Calculated properties

CoFe (space group Pm-3m), (110) surface, 7.9 Å film by DFT-r2SCAN -> work function Φ 4.92 eV
MnPt₂Al, (110)-oriented film, approximately 12 Å thick, with Zn on the outermost Al sites by DFT-PBEsol -> work function Φ 4.81 eV
ordered Mn₂Ga₀.₅Al₂.₅ (space group C2/m), (100) surface plane, slab thickness = 11.8 Å by DFT-r2SCAN -> work function Φ 4.57 eV
Co2Pt (space group C2/m), (100) surface, 15.4 Å film by HSEsol -> work function Φ 4.59 eV
V₇Si (space group I4/mmm), (100) surface plane, slab thickness = 10.5 Å by BEEF-vdW -> work function Φ 4.71 eV
FeRhPd (space group P4/nmm), (100) surface, 6.7 Å film by DFT-r2SCAN -> work function Φ 4.24 eV
CaPd₂InGa, (100)-oriented film, ≈9-Å-thick layer, indices in the ordered crystal's lattice basis by DFT-PBEsol -> work function Φ 3.90 eV
CaIrGa₄ (space group Pmma), (001) surface plane, slab thickness = 6.9 Å by DFT-PBEsol -> work function Φ 3.48 eV
RhPt₃ (space group R-3m), (11-20) surface plane, slab thickness = 5.5 Å by vdW-DF-cx -> work function Φ 5.18 eV
Y3Ru2Au (space group P4/mmm), (110) surface, 9.6 Å film by DFT-PBEsol -> work function Φ 3.57 eV
Ru₃Co₂Ni (space group P3m1), (11-20) surface plane, slab thickness = 5.3 Å by DFT (LDA) -> work function Φ 4.46 eV
Zr₂V₃Ir (space group P6₃/mmc), (10-10) surface plane, slab thickness = 4.4 Å by DFT-HSE06 -> work function Φ 3.47 eV